First-principles data

(11-20) Au2Cu3InSn6 surface (space group R-3, no. 148), 3.7 Å thick layer
functional: PBEsol
remark: doubtful
N(E) within ~0.2 eV of E_F: 0.459 states/eV per atom